First-principles data

Compound; Space group; Case; Theory; Remark; Result; experiment
ordered Sc0.5In0.5N; P3m1; (11-20) slab, 3.6 Å slab; B3LYP+D3(BJ)-ATM; -; ionization potential 5.22 eV; -
MnS; R-3m; neutral S monovacancy (V_S), 28-atom cell, Mn-rich growth conditions; SevenNet-l3i5 (machine-learned potential); doubtful; defect formation energy 1.36 eV; -
AgNO2; Imm2; sheet, 3 layers; PET-OMAD-S+D3(BJ) (machine-learned potential); -; cleaving energy 0.54 J m-2; -
Ta2PdS6; C2/m; -; PBE+D3(BJ); -; density of electronic states g(E) within roughly 0.2 eV on either side of the Fermi level 0.144 states/eV per atom; -
WMoS3Se; P3m1; neutral W antisite on the Mo site (W_Mo), supercell size: 24 atoms, reference: pure elements; PBE+D3(BJ); -; defect formation energy 0.16 eV; -
O3-LiCoO2; -; -; PBE; -; "a-axis lattice constant 2.848 Å; cell length c 14.02 Å"; a = 2.817, c = 14.045 Å (layered rhombohedral)
ordered Ta0.5Nb0.5P; Pc; neutral Ta monovacancy (V_Ta), supercell size: 32 atoms, reference: pure elements; r²SCAN+D3(BJ)-ATM; doubtful: it includes the strain energy of another functional's geometry; defect formation energy 4.77 eV; -
ordered Sc0.75Al0.25N; C2/m; (010) slab, 7.8 Å slab; r2SCAN; -; conduction band minimum below the vacuum level 2.62 eV; -
InAlSb2; Cm; Hf substituting for In (site 1 of 2), 25% Hf; PBEsol; doubtful; "total magnetization of the cell 0.350 μ_B; maximum local spin moment 0.160 μ_B"; -
ordered W0.5Mo0.5S2; Pmmn; two-dimensional (2D) nanosheet, number of layers: 3; PBE+D3(BJ); -; conduction band minimum below the vacuum level 4.22 eV; -
TaWS4; P-3m1; neutral S antisite on the Ta site (S_Ta), 36 atoms per supercell; LDA; -; density of electronic states g(E) within roughly 0.4 eV on either side of the Fermi level 0.282 states/eV per atom; -
Ba6HfTiO10; I-42m; -; PBE+U; doubtful; directionally averaged hole effective mass (harmonic mean) 1.316 mₑ; -